Computed values

Q: What does r2SCAN with semicore states give for an O atom (bonded to 4 In at 2.08 to 2.47 Å) in amorphous In-Ga-Zn-O (In:Ga:Zn = 4:1:1) (defect-free, melt-quenched sample 7) (remark: such values missed their lab check; a learned potential made the glass)?
A: The ¹⁷O quadrupolar coupling constant C_Q is -2.46 MHz.

Task: estimate the r2SCAN with semicore states result for an O atom (bonded to 4 In at 2.10 to 2.22 Å) in amorphous In2O3 (defect-free, quenched sample 5) (remark: such values missed their lab check; a learned potential made the glass).
Answer: ¹⁷O quadrupolar coupling constant C_Q -1.23 MHz

Q: What does HSE06 on r2SCAN geometries give for an O atom (bonded to 2 In and 1 Ga; 2.54 Å from the defect) at an O vacancy (charge +2; the missing O was bonded to 1 In and 2 Ga; nearest metals Ga at 1.7 Å, Ga at 2.3 Å, In at 2.5 Å, Ga at 3.0 Å and Ga at 3.2 Å) in a-In-Ga-O (cation ratio In:Ga = 1:5) (remark: such values missed their lab check; a learned potential made the glass)?
A: The ¹⁷O quadrupolar coupling constant C_Q is 4.74 MHz.

Task: estimate the HSE06 on r2SCAN geometries result for an O atom (bonded to 1 Ga and 2 Zn; 2.96 Å from the defect) at interstitial H (charge -1; as H on metal; nearest metals Zn at 1.7 Å, Zn at 2.0 Å, Zn at 2.4 Å, Zn at 2.5 Å and Zn at 2.9 Å) in amorphous Ga-Zn oxide (Ga:Zn = 1:5) (remark: such values missed their lab check; a learned potential made the glass; usually not the lowest form at this charge).
Answer: ¹⁷O quadrupolar coupling constant C_Q 5.35 MHz

Task: estimate the r2SCAN with semicore states result for an O atom (bonded to 2 Ga and 1 Zn at 1.83 to 2.03 Å) (the higher in coupling of 2 such) in a-Ga-Zn-O (cation ratio Ga:Zn = 1:2) (defect-free, melt-quenched sample 6) (remark: such values missed their lab check; a learned potential made the glass).
Answer: ¹⁷O quadrupolar coupling constant C_Q 5.98 MHz

Q: What does DFT (r2SCAN) give for an O atom (bonded to 3 In; to 4 In without the defect; 1.76 Å from the defect) at an O vacancy (charge +2; the missing O was bonded to 4 In and 1 Zn; nearest metals Zn at 2.3 Å, In at 2.4 Å, In at 2.4 Å, In at 2.5 Å and In at 2.8 Å) in a-In-Zn-O (cation ratio In:Zn = 2:1) (remark: such values missed their lab check; a learned potential made the glass; includes a lasting rearrangement of the glass)?
A: The ¹⁷O quadrupolar coupling constant C_Q is 3.87 MHz and the η (EFG) is 0.51.

Task: estimate the HSE06 on r2SCAN geometries result for an O atom (bonded to 1 In and 2 Ga; 3.22 Å from the defect) at an O vacancy (charge +2; the missing O was bonded to 3 In and 1 Ga; nearest metals In at 2.4 Å, In at 2.5 Å, In at 2.5 Å, Ga at 2.5 Å and Ga at 3.2 Å) in amorphous In-Ga-Zn-O (In:Ga:Zn = 1:4:1) (remark: such values missed their lab check; a learned potential made the glass; includes a lasting rearrangement of the glass).
Answer: ¹⁷O quadrupolar coupling constant C_Q 6.70 MHz

Q: What does HSE06 on r2SCAN geometries give for an O atom (bonded to 1 In, 2 Ga and 1 Zn; to 1 In, 1 Ga and 2 Zn without the defect; 2.77 Å from the defect) at interstitial H (charge -1; as a hydroxyl; nearest metals Zn at 2.3 Å, Zn at 2.4 Å, In at 2.6 Å, Ga at 2.6 Å and Ga at 2.7 Å) in amorphous In-Ga-Zn-O (In:Ga:Zn = 2:3:1) (remark: such values missed their lab check; a learned potential made the glass; metals trap two of the electrons, and in HSE06 such forms are almost never as stable as charge +1; includes a lasting rearrangement of the glass)?
A: The ¹⁷O quadrupolar coupling constant C_Q is 2.25 MHz.

Task: estimate the HSE06 on r2SCAN geometries result for an O atom (bonded to 1 In and 2 Ga; to 2 In and 2 Ga without the defect; 3.28 Å from the defect) at an O vacancy (charge +2; the missing O was bonded to 2 In and 1 Ga; nearest metals Ga at 2.0 Å, In at 2.5 Å, In at 3.0 Å, In at 3.2 Å and Ga at 3.4 Å) in a-In-Ga-O (cation ratio In:Ga = 3:1) (remark: such values missed their lab check; a learned potential made the glass; includes a lasting rearrangement of the glass).
Answer: ¹⁷O quadrupolar coupling constant C_Q 2.45 MHz

Q: What does DFT (r2SCAN) give for an O atom (bonded to 2 In, 1 Ga and 1 Zn; 3.11 Å from the defect) at an O vacancy (charge 0; the missing O was bonded to 2 In and 2 Zn; nearest metals Zn at 1.4 Å, Zn at 1.5 Å, In at 2.4 Å, In at 2.6 Å and Zn at 3.6 Å) in amorphous In-Ga-Zn-O (In:Ga:Zn = 3:1:1) (remark: such values missed their lab check; a learned potential made the glass)?
A: The ¹⁷O quadrupolar coupling constant C_Q is 2.85 MHz and the η (EFG) is 0.33.

Q: What does LAK on r2SCAN geometries give for an O atom (bonded to 1 In and 2 Ga at 1.87 to 2.21 Å) in amorphous In-Ga-Zn-O (In:Ga:Zn = 3:2:1) (defect-free, melt-quenched sample 7) (remark: such values missed their lab check; a learned potential made the glass)?
A: The ¹⁷O quadrupolar coupling constant C_Q is 5.30 MHz.

Q: What does HSE06 on r2SCAN geometries give for an O atom (bonded to 3 Ga; 2.76 Å from the defect) at an O vacancy holding one H (charge -1; as H on metal; the missing O was bonded to 3 Ga; nearest metals Ga at 1.7 Å, Ga at 1.9 Å, Ga at 2.1 Å, Ga at 3.1 Å and Ga at 3.3 Å) in amorphous Ga2O3 (remark: such values missed their lab check; a learned potential made the glass; metals trap two of the electrons; includes a lasting rearrangement of the glass)?
A: The ¹⁷O quadrupolar coupling constant C_Q is 4.56 MHz.

Task: estimate the r2SCAN with semicore states result for an O atom (bonded to 3 Ga at 1.86 to 1.93 Å) in amorphous Ga-Zn oxide (Ga:Zn = 2:1) (defect-free, quenched sample 4) (remark: such values missed their lab check; a learned potential made the glass).
Answer: ¹⁷O quadrupolar coupling constant C_Q 5.88 MHz

Q: What does LAK on r2SCAN geometries give for an O atom (bonded to 2 In and 1 Ga; 2.91 Å from the defect) at an O vacancy (charge 0; the missing O was bonded to 1 In and 2 Ga; nearest metals Ga at 1.4 Å, Ga at 1.5 Å, In at 3.3 Å, In at 3.4 Å and Ga at 3.5 Å) in amorphous In-Ga-Zn-O (In:Ga:Zn = 1:2:1) (remark: such values missed their lab check; a learned potential made the glass; includes a lasting rearrangement of the glass)?
A: The ¹⁷O quadrupolar coupling constant C_Q is 5.52 MHz.

Task: estimate the HSE06 on r2SCAN geometries result for an O atom (bonded to 1 In and 2 Ga; 3.47 Å from the defect) at an O vacancy (charge +2; the missing O was bonded to 2 In and 2 Ga; nearest metals In at 1.8 Å, Ga at 2.1 Å, In at 2.2 Å, Ga at 2.6 Å and Ga at 3.4 Å) in a-In-Ga-O (cation ratio In:Ga = 2:1) (remark: such values missed their lab check; a learned potential made the glass; includes a lasting rearrangement of the glass).
Answer: ¹⁷O quadrupolar coupling constant C_Q -3.83 MHz

Task: estimate the DFT (r2SCAN) result for an O atom (bonded to 2 In and 1 Ga; 3.31 Å from the defect) at an O vacancy with one H 3.4 Å away (charge -1; as H on metal; the missing O was bonded to 3 In and 1 Ga; the metals nearest to the vacant site are In at 1.5 Å, In at 2.0 Å, Ga at 2.2 Å, In at 3.3 Å and Ga at 3.6 Å) in a-In-Ga-O (cation ratio In:Ga = 1:1) (remark: such values missed their lab check; a learned potential made the glass; metals trap two of the electrons, and in HSE06 such forms are almost never as stable as charge +1).
Answer: ¹⁷O quadrupolar coupling constant C_Q 4.82 MHz and η (EFG) 0.58

Q: What does HSE06 on r2SCAN geometries give for an O atom (of a hydroxyl; neighbours Zn at 1.94 Å (which has 4 O), Zn at 2.08 Å (4 O), Zn at 2.20 Å (4 O); H at 0.968 Å; 0.97 Å from the defect) at interstitial H (charge +1; as a hydroxyl; nearest metals Zn at 2.3 Å, Zn at 2.4 Å, Zn at 2.4 Å, Zn at 2.6 Å and Ga at 3.6 Å) in a-Ga-Zn-O (cation ratio Ga:Zn = 1:1) (remark: such values missed their lab check; a learned potential made the glass)?
A: The ¹⁷O quadrupolar coupling constant C_Q is -6.03 MHz and the η (EFG) is 0.56.

Task: estimate the HSE06 on r2SCAN geometries result for an O atom (bonded to 3 Ga; 2.66 Å from the defect) at an O vacancy holding one H (charge +1; as H on metal; the missing O was bonded to 2 Ga and 1 Zn; nearest metals Ga at 1.8 Å, Ga at 2.2 Å, Zn at 2.4 Å, Ga at 2.9 Å and Ga at 3.1 Å) in a-Ga-Zn-O (cation ratio Ga:Zn = 5:1) (remark: such values missed their lab check; a learned potential made the glass).
Answer: ¹⁷O quadrupolar coupling constant C_Q 5.73 MHz

Q: What does r2SCAN with semicore states give for an O atom (bonded to 4 In at 2.12 to 2.27 Å) (the higher in coupling of 2 such) in amorphous In-Ga-Zn-O (In:Ga:Zn = 10:1:1) (defect-free, melt-quenched sample 7) (remark: such values missed their lab check; a learned potential made the glass)?
A: The ¹⁷O quadrupolar coupling constant C_Q is -2.07 MHz.

Q: What does DFT (r2SCAN) give for an O atom (bonded to 1 In and 2 Ga; 3.00 Å from the defect) at an O vacancy (charge 0; the missing O was bonded to 1 In and 3 Ga; nearest metals Ga at 1.6 Å, Ga at 1.7 Å, Ga at 2.3 Å, In at 2.7 Å and Ga at 3.2 Å) in a-In-Ga-O (cation ratio In:Ga = 1:2) (remark: such values missed their lab check; a learned potential made the glass)?
A: The ¹⁷O quadrupolar coupling constant C_Q is 5.19 MHz and the η (EFG) is 0.72.

Q: What does HSE06 on r2SCAN geometries give for an O atom (bonded to 3 Ga; 1.80 Å from the defect) at an O vacancy (charge 0; the missing O was bonded to 3 Ga; nearest metals Ga at 1.6 Å, Ga at 2.5 Å, Zn at 2.6 Å, Ga at 2.6 Å and Ga at 3.3 Å) in amorphous In-Ga-Zn-O (In:Ga:Zn = 1:3:2) (remark: such values missed their lab check; a learned potential made the glass)?
A: The ¹⁷O quadrupolar coupling constant C_Q is 5.62 MHz.

Q: What does LAK on r2SCAN geometries give for an O atom (bonded to 2 In and 2 Zn; 3.92 Å from the defect) at interstitial H (charge -1; as H on metal; nearest metals Zn at 1.7 Å, Zn at 1.8 Å, In at 2.9 Å, Zn at 3.0 Å and Zn at 3.2 Å) in a-In-Zn-O (cation ratio In:Zn = 1:2) (remark: such values missed their lab check; a learned potential made the glass; usually not the lowest form at this charge)?
A: The ¹⁷O quadrupolar coupling constant C_Q is -2.76 MHz.

Q: What does DFT (r2SCAN) give for an O atom (bonded to 1 In, 1 Ga and 2 Zn; 3.31 Å from the defect) at an O vacancy with one H 3.5 Å away (charge -1; as H on metal; the missing O was bonded to 2 In and 1 Zn; the metals nearest to the vacant site are In at 1.6 Å, Zn at 1.7 Å, Zn at 1.8 Å, In at 3.6 Å and Zn at 4.0 Å) in amorphous In-Ga-Zn-O (In:Ga:Zn = 2:1:2) (remark: such values missed their lab check; a learned potential made the glass; metals trap two of the electrons, and in HSE06 such forms are almost never as stable as charge +1)?
A: The ¹⁷O quadrupolar coupling constant C_Q is 2.40 MHz and the η (EFG) is 0.48.

Q: What does HSE06 on r2SCAN geometries give for an O atom (bonded to 3 In and 1 Zn; 3.69 Å from the defect) at two interstitial H from a split H2 (charge 0; as one H on metal and a hydroxyl; the metals nearest to either H are Zn at 1.7 Å, Zn at 1.8 Å, In at 2.7 Å, Zn at 2.7 Å and Zn at 2.7 Å) in amorphous In-Ga-Zn-O (In:Ga:Zn = 5:1:6) (remark: such values missed their lab check; a learned potential made the glass)?
A: The ¹⁷O quadrupolar coupling constant C_Q is 3.27 MHz.

Q: What does LAK on r2SCAN geometries give for an O atom (bonded to 3 In and 1 Zn; 2.56 Å from the defect) at interstitial H (charge +1; as a hydroxyl; nearest metals Zn at 2.4 Å, In at 2.5 Å, Zn at 2.7 Å, In at 2.8 Å and Ga at 2.8 Å) in amorphous In-Ga-Zn-O (In:Ga:Zn = 3:1:2) (remark: such values missed their lab check; a learned potential made the glass)?
A: The ¹⁷O quadrupolar coupling constant C_Q is -1.96 MHz.

Q: What does LAK on r2SCAN geometries give for an O atom (bonded to 1 In, 1 Ga and 1 Zn; 3.51 Å from the defect) at interstitial H (charge -1; as a hydroxyl; nearest metals Zn at 2.5 Å, In at 2.7 Å, Zn at 2.7 Å, Zn at 2.8 Å and In at 3.1 Å) in amorphous In-Ga-Zn-O (In:Ga:Zn = 2:1:3) (remark: such values missed their lab check; a learned potential made the glass; metals trap two of the electrons, and in HSE06 such forms are almost never as stable as charge +1; includes a lasting rearrangement of the glass)?
A: The ¹⁷O quadrupolar coupling constant C_Q is 4.82 MHz.

Task: estimate the LAK on r2SCAN geometries result for an O atom (bonded to 1 Ga and 3 Zn; 3.96 Å from the defect) at an O vacancy holding one H (charge -1; as H on metal; the missing O was bonded to 1 Ga and 3 Zn; nearest metals Zn at 1.6 Å, Zn at 1.8 Å, Ga at 1.9 Å, Zn at 2.0 Å and In at 3.4 Å) in amorphous InGaZnO4 (remark: such values missed their lab check; a learned potential made the glass; metals trap two of the electrons, and in HSE06 such forms are almost never as stable as charge +1).
Answer: ¹⁷O quadrupolar coupling constant C_Q -2.57 MHz

Task: estimate the DFT (r2SCAN) result for an O atom (bonded to 1 In, 1 Ga and 1 Zn; 2.59 Å from the defect) at an O vacancy (charge 0; the missing O was bonded to 1 Ga and 3 Zn; nearest metals Zn at 1.5 Å, Ga at 1.6 Å, Zn at 2.0 Å, Zn at 2.7 Å and Zn at 3.5 Å) in amorphous In-Ga-Zn oxide (In:Ga:Zn = 1:3:6) (remark: such values missed their lab check; a learned potential made the glass).
Answer: ¹⁷O quadrupolar coupling constant C_Q 5.28 MHz and η (EFG) 0.56

Q: What does LAK on r2SCAN geometries give for an O atom (bonded to 4 In at 2.15 to 2.20 Å) in a-In-Zn-O (cation ratio In:Zn = 5:1) (defect-free, melt-quenched sample 4) (remark: such values missed their lab check; a learned potential made the glass)?
A: The ¹⁷O quadrupolar coupling constant C_Q is 1.66 MHz.